DFT results

crystal & space group & theory & mean atomic volume [Å³ per atom] \\
\hline
trigonal PtLiRbF6 & P312, No. 149 & SevenNet-0 (machine-learned potential) & 17.1 \\